Within ωB97X-D3(BJ), the transition state of the gas-phase ligand exchange Nb((CH3)3CN)(N(CH3)2)3 + BCl3 → Nb((CH3)3CN)(N(CH3)2)2Cl + BCl2N(CH3)2 (singlet path, step 2 of 2) is found to have a length of the Nb–N bond that is cleaved in the reaction of 2.66 Å, a Mayer bond order for the niobium–nitrogen bond that undergoes cleavage in the reaction of 0.17, a length of the B–Cl bond that is cleaved in the reaction of 2.73 Å, a Mayer bond order for the boron–chlorine bond that undergoes cleavage in the reaction of 0.14, a niobium–chlorine distance for the bond that the reaction forms of 2.45 Å and a Nb-Cl Mayer bond order (bond formed by the reaction) of 0.82.

the third transition state in the aqueous cleavage of the Nb-N bond of NbO(OH)2-NHNbO(OH)2 (a cluster model of the oxidised surface of a nitride of Nb) by HF (3 further explicit waters, etchant at 1 mol/L, a path on which the metal first binds the new group; at this point: Nb-N breaks and H transfer) was studied in B3LYP-D4/C-PCM, where its niobium–nitrogen separation along the bond to the leaving group equals 2.964 Å and its imaginary-mode frequency ν_i (magnitude) equals 56 1/cm.